First-principles data

[HSE03] tetradymite-type Sb2SeTe2, ultrathin sheet, 3 layers: EA = 4.42 eV